First-principles data

Compound & Symmetry & Theory & Incompressibility [GPa] \\
\hline
CaF$_{6}$Ni$_{2}$ & Pbcn & r2SCAN & 86 \\
Cu$_{2}$LuSi$_{2}$ & I4/mmm & r2SCAN & 129 \\
O$_{6}$Sn$_{2}$Zr & P-31m & r2SCAN & 202 \\
GeSSe & I2$_{1}$2$_{1}$2$_{1}$ & r2SCAN & 22 \\
Ag$_{2}$GeHgSTe$_{3}$ & Cm & r2SCAN+rVV10 & 39 \\
AlCu$_{8}$Ga$_{7}$O$_{16}$ & P1 & r2SCAN & 75 \\
Ba6Ag5 & Immm & r2SCAN & 22 \\
CaMg$_{4}$Zn$_{2}$ & I4/mmm & r2SCAN & 40 \\